crystal, symmetry, method, result
LaIrSnH2, #194, DFT (r2SCAN), Ir–H nearest-neighbor distance 1.70 Å; Sn–H nearest-neighbor distance 2.65 Å; La–H nearest-neighbor distance 2.69 Å
EuLu2Se4, #62, r2SCAN+rVV10, average partial charge on europium by Bader partitioning 1.48 e; average partial charge on lutetium by Bader partitioning 1.91 e; average partial charge on selenium by Bader partitioning -1.33 e